First-principles data

| crystal | method | bandgap pressure coefficient αP [meV/GPa] | computed ∂Eg/∂(ln V) [eV] | computed volume deformation potential of the minimum direct band gap [eV] | bulk modulus B [GPa] |
|---|---|---|---|---|---|
| C-type RhP3O9 | r²SCAN | 38.5 | -2.55 | -2.55 | 66.4 |